Simulation summary

SrGe2 (P-3m1), (11-20) surface, 6.2 Å film
functional: DFT-LDA
remark: doubtful: the cell may not be fully relaxed
work function: 3.72 eV

NbMoSe4 (P-6m2), neutral vacant niobium site, 24-atom cell
functional: PBE+D3(BJ)
mean outward shift of the defect site's first shell of neighbours: 0.005 Å
largest shift of a host atom: 0.068 Å